First-principles data

| Compound | Symmetry | Case | Theory | Remark | Result |
|---|---|---|---|---|---|
| bare m-ZrO2(-111) surface | - | C atom (bonded to 3 H and N, and to Zr of the surface) of intact adsorbed HfCp(NMe2)3, adsorbate coverage of 0.75 per nm² | r²SCAN ΔSCF on r²SCAN+rVV10 geometries | its lab check passed, but had no case like this | C 1s core ionization energy (relative to the vacuum level of the surface with no adsorbate, calibrated using one experimental peak) 290.72 eV |
| hexagonal TaSi2 | P6_222 | vanadium on the tantalum sublattice at the (0001) stacking fault, fault vector 1/6[2-1-10] | RPBE on r²SCAN geometries | not checked against measurements | ΔE_seg (site adjacent to the fault plane, nearest position, negative = segregation favored) 0.173 eV; minimum segregation energy among sites near the fault, negative if attractive 0.030 eV |
| reaction [Al(H2O)6]³⁺ + CO3²⁻ ⇌ [Al(HCO3)(OH)(H2O)4]⁺ + H2O in aqueous solution | - | ligand, in any protonation state: carbonate | r²SCAN-D4/SMD//B3LYP-D4 with no outer waters | the same calculation in ωB97M-V/SMD missed its lab check; the method's mean absolute error on like measurements is 8.8 log units | log K for binding at 25 °C 30.4 |
| Hf0.5Zr0.5O2 (Pca2₁) doped with Ti at 6.25% of the cation sublattice | - | (001) film, εxx = εyy = +3%, single SQS cell (Hf15Zr15Ti2O64) | GGA-PBEsol | not checked against measurements | a-axis lattice parameter 5.391 Å; b lattice parameter 5.164 Å; lattice parameter c 4.970 Å |